Computed values

gaseous CHF2CH2, name: 2,2-difluoroethyl radical by ωB97X-D3(BJ) => lowest integrated spin density on a single F atom (Hirshfeld partitioning) 0.01, highest F Hirshfeld spin population 0.05